{"formula": "C₂H₃InO₅", "sg": "I4̄2d, #122", "xc": "r²SCAN+rVV10", "Pugh's ratio B/G": 3.89, "longitudinal elastic wave velocity (v_l) [km/s]": 4.09, "speed of sound (transverse waves) [km/s]": 1.79, "average sound velocity [km/s]": 2.02, "Debye temperature [K]": 274, "κ_min [W/m-K]": 0.89}
{"formula": "ScZrIrAg", "sg": "F-43m", "xc": "r2SCAN", "optical absorption per unit volume of a small spherical particle in water between 400 and 700 nm [μm²/μm³]": 19, "optical absorption per unit volume of a small spherical particle in water between 700 and 1350 nm [μm²/μm³]": 7.0}